DFT results

With PBEsol, we obtain for a (010)-oriented surface of monoclinic mercury tin sulfide (HgSnS) (P2₁/m, monoclinic) (11.9 Å thick layer) an ionization potential of 4.3 eV.
With MACE-MPA-0 (machine-learned potential), we obtain for Ba2ZnAsSb (P21/m) a bulk modulus of 28 GPa.
Calculations on a (110)-oriented surface of tetragonal Y₂IrIn intermetallic (P4/mmm, tetragonal) (12.1 Å thick layer) with HISS (remark: doubtful) yield a density of states within about 0.2 eV of the Fermi level of 0.475 states/eV per atom.
With HSE06, we obtain for monoclinic IrAsTe (P2₁/c, monoclinic) a calculated widest gap near the Fermi level of 0.750 eV and a calculated gap between filled and empty levels of 0.750 eV.